Simulation summary

Crystal  Symmetry  Case  Functional  Volume per atom [Å3/atom]
BiSbTe₂  P3m1  -3.6% biaxial strain in the (0001) plane  PBE+D3(BJ)  31.4